DFT results

crystal  symmetry  case  functional  energy of formation [eV per atom]
NiCuCo2Mo4  #25  m/n superlattice, m = 2, n = 2  PBEsol  0.05